Simulation summary

ordered W<sub>0.5</sub>Mo<sub>0.5</sub>STe, free-standing 2D crystal, biaxially strained in plane by +4% / PBE (remark: doubtful) / near-Fermi-level density of states (DOS, window half-width ≈ 0.2 eV): 0.216 states/eV per atom